Q: What does r2SCAN+rVV10 give for PbSn<sub>2</sub>Po<sub>2</sub>Te (I4/mmm)?
A: The shear modulus is 27 GPa and the Young's modulus is 68 GPa.

Task: estimate the DFT-r2SCAN result for FeN (F-43m).
Answer: shear modulus 61 GPa and Young's modulus 163 GPa

Task: estimate the DFT-r2SCAN result for Pa<sub>2</sub>TlC (R-3m).
Answer: shear modulus 39 GPa and Young's modulus 102 GPa

Task: estimate the DFT-PBEsol result for PaSn<sub>4</sub> (I4/m).
Answer: shear modulus 35 GPa and Young's modulus 92 GPa

Q: What does r2SCAN+U give for Na<sub>9</sub>Cu<sub>7</sub>O<sub>8</sub> (Amm2)?
A: The shear modulus is 21 GPa and the Young's modulus is 56 GPa.

Q: What does DFT-r2SCAN give for Li<sub>2</sub>CaNb<sub>4</sub>O<sub>8</sub> (P2/m)?
A: The shear modulus is 107 GPa and the Young's modulus is 265 GPa.

Q: What does r2SCAN+U give for Ni<sub>2</sub>Pd<sub>3</sub>O<sub>8</sub> (R-3m)?
A: The shear modulus is 56 GPa and the Young's modulus is 143 GPa.

Task: estimate the DFT-PBEsol result for Cu<sub>4</sub>MgZnGe<sub>2</sub>O<sub>8</sub> (P2/m).
Answer: shear modulus 60 GPa and Young's modulus 158 GPa